DFT results

DFT-r2SCAN predicts that Mg3In2N4 (No. 33) (no spin) has a mean atomic volume of 13.9 A^3/atom.

DFT-r2SCAN predicts that Al2Ge (No. 63) has a mean atomic volume of 19.5 A^3/atom.

DFT-r2SCAN gives Ba8MgCr2TiRu4O24 (No. 123) a mean atomic volume of 12.7 A^3/atom.

r2SCAN+rVV10 predicts that PtSc2S4 (No. 14) has a mean atomic volume of 18.2 A^3/atom.

r2SCAN+rVV10 predicts that VTe (No. 194) has a mean atomic volume of 22.9 A^3/atom.

r2SCAN+U predicts that Rb2Cu3SbF11 (Cm) has a mean atomic volume of 16.0 A^3/atom.

r2SCAN+rVV10 gives CdGa2O2 (No. 14) a mean atomic volume of 15.7 A^3/atom.

DFT-r2SCAN gives NdInVN3 (No. 129) a mean atomic volume of 14.2 A^3/atom.

DFT-PBEsol predicts that Nb8Fe15Ru (R-3m) has a mean atomic volume of 12.7 A^3/atom.

DFT-r2SCAN predicts that ScAlTiO5 (No. 14) has a mean atomic volume of 11.3 A^3/atom.

r2SCAN+rVV10 predicts that Y2BiO5 (No. 14) has a mean atomic volume of 14.5 A^3/atom.

DFT-r2SCAN gives CoPd5Pb4Se4 (No. 10) a mean atomic volume of 21.4 A^3/atom.